First-principles data

formula	symmetry	system	method	remark	result
a-InGaZnO (In:Ga:Zn = 10:1:1)	-	O atom (bonded to 2 In and 1 Zn; 3.81 Å from the defect) at an O vacancy with one H 2.5 Å away (charge -1; as H on metal; the missing O was bonded to 2 In and 1 Ga; the metals nearest to the vacant site are In at 1.4 Å, Ga at 1.6 Å, In at 2.2 Å, In at 3.2 Å and In at 3.5 Å)	r²SCAN	such values missed their lab check; a learned potential made the glass; metals trap two of the electrons, and in HSE06 such forms are almost never as stable as charge +1	quadrupole coupling C_Q of ¹⁷O 3.56 MHz; field-gradient asymmetry η 0.10
hydroxylated (001) surface of monoclinic HfO₂ with 7.6 bridging OH groups per nm²	-	reacted hexafluorobutadiene (turned into C4HF6 (with H from the slab, on Hf and O)), at a coverage of 0.95/nm²	r2SCAN on r2SCAN+rVV10 geometries	other products may be lower	shift of the vacuum level by the adsorbate (relative to the adsorbate-free surface) 0.00 eV
hydroxylated β-Ga₂O₃(010) surface (5.8 terminal OH nm⁻², 5.8 bridging OH nm⁻²)	-	reaction O-H* + GaMe2(OiPr) → O-GaMe(OiPr)* + CH4 (first ligand exchange), 1.37 nm² simulation cell	HSE06-D3(BJ)//r2SCAN+rVV10	not checked against measurements; a surface atom is also pulled from its site; other bonds change too	reaction energy (from the separated reactants to the separated products) -2.40 eV; desorption energy of the gaseous product 0.14 eV
α-aluminum oxide	R-3c	N-Cu pair (N_O–Cuᵢ), charge state 0, C1 symmetry	RPBE at r2SCAN's lattice	-	mean distance from N to 2 Al neighbours (for the defect's N) 1.865 Å
bare TiN(100)	-	surface Ti atom (bonded to H and 5 N; 0.1 Å below the adsorbate-free surface's top heavy atom; one of 3 alike) beside the adsorbed product of the step SiH3* → SiH2* + H* (earlier: SiH3(NiPr2) dissociates at its bond to NiPr2), coverage 0.86 per nm²	PBEsol ΔSCF on r2SCAN+rVV10 geometries	its lab check passed, but had no case like this; its calibration, in a metal, may not carry over; the product may have lower forms	core-level Ti 2p3/2 binding energy (from the Fermi level, calibrated to one measured line) 454.79 eV
the gas-phase ligand exchange TiF4 + SiCl(CH3)3 → TiClF3 + SiF(CH3)3	-	-	r2SCAN-D4//ωB97X-D3(BJ)	not checked against measurements	reaction enthalpy at 298 K -13.9 kJ/mol
amorphous In-Zn oxide (In:Zn = 5:1)	-	In atom (bonded to 5 O; 3.52 Å from the defect) at an O vacancy (charge +2; the missing O was bonded to 3 In; nearest metals In at 2.3 Å, In at 2.4 Å, In at 2.4 Å, In at 3.2 Å and In at 3.5 Å)	HSE06 on r2SCAN geometries	such values missed their lab check, which had only other elements; a learned potential made the glass; the sign means little, as η is near 1	quadrupole coupling C_Q of ¹¹⁵In -302 MHz
gaseous AlMe2(iPr-amd)	-	name: (N,N'-diisopropylacetamidinato)dimethylaluminium	ωB97M-V//ωB97X-D3(BJ)	-	N 2p share of the orbital emptied by vertical ionization 86 %; C 2p share of the orbital emptied by vertical ionization 8 %; root-mean-square radius of the orbital emptied by vertical ionization 1.9 Å